DFT results

Within PBEsol, rhombohedral AgBiSTe (R3m) (same cell size and shape as NaBiSTe) (remark: doubtful) is found to have a static εr of 56.6.